Computed values

gaseous InHMe2, name: hydridodimethylindium
functional: binary-encounter-Bethe (BEB) theory on Hartree-Fock orbitals with an ωB97M-V threshold
remark: not checked against measurements
electron-impact total ionization cross section (TICS) at 70 eV: 10.7 Å²
electron-impact total ionization cross section (TICS) at 100 eV: 10.3 Å²
electron-impact total ionization cross section (TICS) at 200 eV: 8.29 Å²
electron-impact total ionization cross section (TICS) at 500 eV: 4.97 Å²
electron-impact total ionization cross section (TICS) at 1000 eV: 3.06 Å²

gaseous CF2=CFCH=CH2, name: 1,1,2-trifluoro-1,3-butadiene
functional: binary-encounter-Bethe (BEB) theory on Hartree-Fock orbitals with an ωB97M-V threshold
remark: not checked against measurements
electron-impact total ionization cross section (TICS) at 70 eV: 9.71 Å²
electron-impact total ionization cross section (TICS) at 100 eV: 10.1 Å²
electron-impact total ionization cross section (TICS) at 200 eV: 8.78 Å²
electron-impact total ionization cross section (TICS) at 500 eV: 5.57 Å²
electron-impact total ionization cross section (TICS) at 1000 eV: 3.49 Å²

gaseous AlH2Et, name: ethyldihydridoaluminium
functional: binary-encounter-Bethe (BEB) theory on Hartree-Fock orbitals with an ωB97M-V threshold
remark: not checked against measurements
electron-impact total ionization cross section (TICS) at 70 eV: 9.68 Å²
electron-impact total ionization cross section (TICS) at 100 eV: 9.15 Å²
electron-impact total ionization cross section (TICS) at 200 eV: 6.95 Å²
electron-impact total ionization cross section (TICS) at 500 eV: 3.94 Å²
electron-impact total ionization cross section (TICS) at 1000 eV: 2.35 Å²

gaseous InH2(NH2), name: amidodihydridoindium
functional: binary-encounter-Bethe (BEB) theory on Hartree-Fock orbitals with an ωB97M-V threshold
remark: not checked against measurements
electron-impact total ionization cross section (TICS) at 70 eV: 7.60 Å²
electron-impact total ionization cross section (TICS) at 100 eV: 7.44 Å²
electron-impact total ionization cross section (TICS) at 200 eV: 6.08 Å²
electron-impact total ionization cross section (TICS) at 500 eV: 3.72 Å²
electron-impact total ionization cross section (TICS) at 1000 eV: 2.31 Å²

gaseous CrI2, name: chromium diiodide
functional: binary-encounter-Bethe (BEB) theory on Hartree-Fock orbitals with an ωB97M-V threshold
remark: not checked against measurements; its ionization threshold is unsure; Hartree-Fock's electronic state may differ from DFT's
electron-impact total ionization cross section (TICS) at 70 eV: 13.6 Å²
electron-impact total ionization cross section (TICS) at 100 eV: 12.5 Å²
electron-impact total ionization cross section (TICS) at 200 eV: 9.30 Å²
electron-impact total ionization cross section (TICS) at 500 eV: 5.27 Å²
electron-impact total ionization cross section (TICS) at 1000 eV: 3.16 Å²

gaseous Ta(OMe)5, name: pentamethoxotantalum
functional: binary-encounter-Bethe (BEB) theory on Hartree-Fock orbitals with an ωB97M-V threshold
remark: not checked against measurements; Hartree-Fock's electronic state may differ from DFT's
electron-impact total ionization cross section (TICS) at 70 eV: 24.9 Å²
electron-impact total ionization cross section (TICS) at 100 eV: 25.1 Å²
electron-impact total ionization cross section (TICS) at 200 eV: 20.9 Å²
electron-impact total ionization cross section (TICS) at 500 eV: 12.8 Å²
electron-impact total ionization cross section (TICS) at 1000 eV: 7.85 Å²

gaseous WH2, name: tungsten dihydride
functional: binary-encounter-Bethe (BEB) theory on Hartree-Fock orbitals with an ωB97M-V threshold
remark: not checked against measurements; Hartree-Fock's electronic state may differ from DFT's
electron-impact total ionization cross section (TICS) at 70 eV: 7.02 Å²
electron-impact total ionization cross section (TICS) at 100 eV: 6.57 Å²
electron-impact total ionization cross section (TICS) at 200 eV: 5.00 Å²
electron-impact total ionization cross section (TICS) at 500 eV: 2.87 Å²
electron-impact total ionization cross section (TICS) at 1000 eV: 1.72 Å²

gaseous InH2(SiMe3), name: dihydrido(trimethylsilyl)indium
functional: binary-encounter-Bethe (BEB) theory on Hartree-Fock orbitals with an ωB97M-V threshold
remark: not checked against measurements
electron-impact total ionization cross section (TICS) at 70 eV: 17.0 Å²
electron-impact total ionization cross section (TICS) at 100 eV: 16.3 Å²
electron-impact total ionization cross section (TICS) at 200 eV: 12.8 Å²
electron-impact total ionization cross section (TICS) at 500 eV: 7.51 Å²
electron-impact total ionization cross section (TICS) at 1000 eV: 4.57 Å²

gaseous AlH3(SMe2), name: (dimethyl sulfide)trihydridoaluminium
functional: binary-encounter-Bethe (BEB) theory on Hartree-Fock orbitals with an ωB97M-V threshold
remark: not checked against measurements
electron-impact total ionization cross section (TICS) at 70 eV: 13.7 Å²
electron-impact total ionization cross section (TICS) at 100 eV: 12.9 Å²
electron-impact total ionization cross section (TICS) at 200 eV: 9.71 Å²
electron-impact total ionization cross section (TICS) at 500 eV: 5.48 Å²
electron-impact total ionization cross section (TICS) at 1000 eV: 3.27 Å²

gaseous YH(OMe)2, name: hydridodimethoxoyttrium
functional: binary-encounter-Bethe (BEB) theory on Hartree-Fock orbitals with an ωB97M-V threshold
remark: not checked against measurements; Hartree-Fock's electronic state may differ from DFT's
electron-impact total ionization cross section (TICS) at 70 eV: 13.3 Å²
electron-impact total ionization cross section (TICS) at 100 eV: 13.2 Å²
electron-impact total ionization cross section (TICS) at 200 eV: 10.7 Å²
electron-impact total ionization cross section (TICS) at 500 eV: 6.42 Å²
electron-impact total ionization cross section (TICS) at 1000 eV: 3.93 Å²

gaseous AlMe3(OH2), name: aquatrimethylaluminium
functional: binary-encounter-Bethe (BEB) theory on Hartree-Fock orbitals with an ωB97M-V threshold
remark: not checked against measurements
electron-impact total ionization cross section (TICS) at 70 eV: 14.8 Å²
electron-impact total ionization cross section (TICS) at 100 eV: 14.2 Å²
electron-impact total ionization cross section (TICS) at 200 eV: 11.1 Å²
electron-impact total ionization cross section (TICS) at 500 eV: 6.42 Å²
electron-impact total ionization cross section (TICS) at 1000 eV: 3.87 Å²

gaseous YO(OH), name: hydroxooxoyttrium
functional: binary-encounter-Bethe (BEB) theory on Hartree-Fock orbitals with an ωB97M-V threshold
remark: not checked against measurements; Hartree-Fock's electronic state may differ from DFT's
electron-impact total ionization cross section (TICS) at 70 eV: 9.01 Å²
electron-impact total ionization cross section (TICS) at 100 eV: 8.91 Å²
electron-impact total ionization cross section (TICS) at 200 eV: 7.32 Å²
electron-impact total ionization cross section (TICS) at 500 eV: 4.42 Å²
electron-impact total ionization cross section (TICS) at 1000 eV: 2.71 Å²

gaseous GeCl2I, name: dichloroiodogermyl radical
functional: binary-encounter-Bethe (BEB) theory on Hartree-Fock orbitals with an ωB97M-V threshold
remark: not checked against measurements
electron-impact total ionization cross section (TICS) at 70 eV: 14.0 Å²
electron-impact total ionization cross section (TICS) at 100 eV: 13.1 Å²
electron-impact total ionization cross section (TICS) at 200 eV: 9.78 Å²
electron-impact total ionization cross section (TICS) at 500 eV: 5.47 Å²
electron-impact total ionization cross section (TICS) at 1000 eV: 3.24 Å²

gaseous SiPhCl3, name: trichloro(phenyl)silane
functional: binary-encounter-Bethe (BEB) theory on Hartree-Fock orbitals with an ωB97M-V threshold
remark: not checked against measurements
electron-impact total ionization cross section (TICS) at 70 eV: 23.1 Å²
electron-impact total ionization cross section (TICS) at 100 eV: 22.4 Å²
electron-impact total ionization cross section (TICS) at 200 eV: 17.6 Å²
electron-impact total ionization cross section (TICS) at 500 eV: 10.2 Å²
electron-impact total ionization cross section (TICS) at 1000 eV: 6.17 Å²

gaseous Hf(MeCp)2Me(OMe), name: methoxo(methyl)bis(methylcyclopentadienyl)hafnium
functional: binary-encounter-Bethe (BEB) theory on Hartree-Fock orbitals with an ωB97M-V threshold
remark: not checked against measurements; Hartree-Fock's electronic state may differ from DFT's
electron-impact total ionization cross section (TICS) at 70 eV: 37.8 Å²
electron-impact total ionization cross section (TICS) at 100 eV: 36.9 Å²
electron-impact total ionization cross section (TICS) at 200 eV: 29.3 Å²
electron-impact total ionization cross section (TICS) at 500 eV: 17.3 Å²
electron-impact total ionization cross section (TICS) at 1000 eV: 10.5 Å²

gaseous MoCl(CO), name: carbonylchloromolybdenum
functional: binary-encounter-Bethe (BEB) theory on Hartree-Fock orbitals with an ωB97M-V threshold
remark: not checked against measurements; Hartree-Fock's electronic state may differ from DFT's
electron-impact total ionization cross section (TICS) at 70 eV: 10.9 Å²
electron-impact total ionization cross section (TICS) at 100 eV: 10.7 Å²
electron-impact total ionization cross section (TICS) at 200 eV: 8.54 Å²
electron-impact total ionization cross section (TICS) at 500 eV: 5.08 Å²
electron-impact total ionization cross section (TICS) at 1000 eV: 3.09 Å²